First-principles data

1. Al2NP [P-4m2]: PET-OMAD-S (machine-learned potential) G_VRH 65.54 GPa, VRH-averaged elastic modulus E 167.0 GPa, elastic constant C11 231.0 GPa, elastic constant C12 44.10 GPa, elastic constant C13 95.36 GPa, elastic constant C33 174.9 GPa
2. Sr2TiPbO6 [Amm2], at p = 6 GPa: PBE volume per atom 13.6 Å³/atom
3. YAlO3 [R3m]: MACE-MPA-0+D3(BJ) (machine-learned potential) (remark: without LO-TO splitting) maximum zone-center phonon frequency (no LO-TO splitting) 737 cm⁻¹
4. Rb2AgSb [Cmcm]: LDA calculated minimum vertical band gap 1.171 eV
5. AuBr [Fm-3m]: r²SCAN DOS near E_F (about ±0.2 eV) 0.291 states/eV per atom, average v_F 4.069 10⁵ m/s
6. GeSi5 [P3m1], ε_biax = -1% in the (0001) plane: PET-OMAD-S (machine-learned potential) volume per atom 20.1 Å³/atom
7. Cd5SSe2Te2 [R3m], -4.5% biaxial strain in the (0001) plane: PBE a 4.265 Å, lattice constant c 56.83 Å, crystal density 5.605 g/cm3, average nearest-neighbor distance ⟨d_NN⟩ 2.651 Å, shortest Se–neighbor distance in the first coordination shell 2.650 Å, longest Se bond length in the first coordination shell 2.669 Å
8. Pd2GeSi [P21/m], +1.2% biaxial strain in the (001) plane: PBEsol volume per atom 15.4 Å³/atom
9. W2Mo2Se7Te [P3m1], ε_biax = +2% in the (0001) plane: GFN1-xTB (tight binding) volume per atom 19.8 Å³/atom
10. AgNiCu2 [R-3m]: MACE-MPA-0 (machine-learned potential) formation energy per atom 0.13 eV per atom
11. VReS4, isolated sheet: GLLB-SC hole eff. mass (directional harmonic avg.) 2.993 m_0
12. B2 ScAl [Pm-3m], -0.5% biaxial strain in the (001) plane: MACE-MPA-0 (machine-learned potential) (remark: without LO-TO splitting) maximum zone-center phonon frequency (no LO-TO splitting) 281 cm⁻¹